K₂TlBi₂ (Pnma) by r²SCAN+rVV10 → ρ 5.99 g/cm³, energy relative to competing phases 29 meV per atom, cohesive energy per atom 2.22 eV atom⁻¹
IrSI (F-43m) by DFT (r2SCAN) → ρ 7.48 g/cm³, energy relative to competing phases 61 meV per atom, cohesive energy per atom 4.10 eV atom⁻¹
CsYMgTe₃ (Cmcm) by DFT (r2SCAN) → ρ 4.53 g/cm³, energy relative to competing phases -10 meV per atom, cohesive energy per atom 3.70 eV atom⁻¹
MgRh₆P₄ (P-6m2) by r²SCAN+rVV10 → ρ 8.48 g/cm³, energy relative to competing phases 26 meV per atom, cohesive energy per atom 5.44 eV atom⁻¹, density of states at the Fermi energy 0.39 per eV per atom
RbTlCrO₄ (Pnma) by r²SCAN+rVV10 → ρ 5.53 g/cm³, energy relative to competing phases 1 meV per atom, cohesive energy per atom 4.49 eV atom⁻¹
CuBe2BS4 (Pmn21) by DFT (r2SCAN) → ρ 3.21 g/cm³, energy relative to competing phases 5 meV per atom, cohesive energy per atom 4.52 eV atom⁻¹
LiSi₂P₃ (Imm2) by DFT (r2SCAN) → ρ 2.28 g/cm³
Li₁₁Ge₂Si₂ (C2/m) by DFT (r2SCAN) → ρ 2.10 g/cm³, energy relative to competing phases 28 meV per atom, cohesive energy per atom 2.60 eV atom⁻¹, density of states at the Fermi energy 0.19 per eV per atom
CdInBr3 (Pnma) by r²SCAN+rVV10 → ρ 5.27 g/cm³, energy relative to competing phases -1 meV per atom, cohesive energy per atom 2.61 eV atom⁻¹
CsHfIO₆ (P4₁22) by r²SCAN+rVV10 → ρ 6.22 g/cm³, energy relative to competing phases 38 meV per atom, cohesive energy per atom 4.75 eV atom⁻¹
CaCd2N (P4/nmm) by DFT (PBE) → ρ 6.05 g/cm³, energy relative to competing phases 44 meV per atom, cohesive energy per atom 2.47 eV atom⁻¹, density of states at the Fermi energy 0.28 per eV per atom
BaPd2Ge2 (I4/mmm) by DFT (PBEsol) → ρ 7.77 g/cm³, density of states at the Fermi energy 0.65 per eV per atom
CaIrP (P2₁3) by DFT (r2SCAN) → ρ 7.40 g/cm³, energy relative to competing phases -92 meV per atom, cohesive energy per atom 5.33 eV atom⁻¹, density of states at the Fermi energy 0.19 per eV per atom
Ru2HfIn (Fm-3m) by DFT (r2SCAN) → ρ 12.42 g/cm³, cohesive energy per atom 5.83 eV atom⁻¹, density of states at the Fermi energy 0.949 per eV per atom
Mg₂Rh (I4/mmm) by DFT (r2SCAN) → ρ 4.97 g/cm³, energy relative to competing phases -35 meV per atom, cohesive energy per atom 3.38 eV atom⁻¹, density of states at the Fermi energy 0.30 per eV per atom
DyScCuAg₃ (P4mm) by DFT (r2SCAN) → ρ 8.71 g/cm³, energy relative to competing phases 42 meV per atom, density of states at the Fermi energy 0.36 per eV per atom